Simulation summary

orthorhombic AuAsS [#62], lattice parameters set to CuAsS values by r²SCAN -> N(E) within ~0.4 eV of E$_F$ 0.172 states/eV per atom